Calculated properties

SiC (space group F-43m), N on C's site at the C core of the 90° Shockley partial, Burgers vector 1/6⟨112⟩, line along ⟨110⟩, glide plane (111), core structure: glide set, with the double-period reconstruction, one defect per 12.3 Å of line; HSE06 on r2SCAN geometries (remark: not checked against measurements); most stable charge state (at the core, Fermi level at mid-gap): 1 e; most stable charge state (in the bulk, Fermi level at mid-gap): 1 e; transition level above the bulk valence band (+1/0, at the core): 1.90 eV; transition level above the bulk valence band (0/-1, at the core): 1.90 eV